Simulation summary

| compound | space group | system | method | remark | result |
|---|---|---|---|---|---|
| Cu4ZnCdSi2S4Se4 | P1, #1 | +1% uniaxial strain along [010], other dimensions held | HSE06 | - | calculated E_gap 1.9 eV |
| CsK2TlCl4 | P2/m, #10 | - | WC | doubtful: it includes the strain energy of another functional's geometry | E_f -1.9 eV atom⁻¹ |
| La2OsRhSi4 | Amm2 | - | PBEsol | - | density of states within about 0.2 eV of the Fermi energy 0.454 states/eV per atom |
| In2B2P3As | P3m1 | - | r²SCAN+rVV10 | - | calculated E_gap 0.0 eV |
| omega-phase Ti | - | +0.5% uniaxial strain along [0001] | rMS-RPBEl | doubtful: the average over energy may be far from the value at the Fermi level itself, and can even change the other way | density of states within about 0.2 eV of the Fermi energy 0.874 states/eV per atom |
| LuCuO3 | Pbcm, #57 | - | r2SCAN | - | largest Lu–ligand distance in the first coordination shell 2.448 angstrom |
| C16H11IO | P1, #1 | - | PBE0-1/3 | - | calculated direct band gap 4.181 eV |
| BaCaTi2O6 | Pmm2, #25 | -1.2% biaxial strain in the (100) plane | rigid-ion Morse (force field) | doubtful | total energy per atom referenced to zero strain 2.856 meV per atom; ⟨σ∥⟩ (tension positive) -3.200 GPa |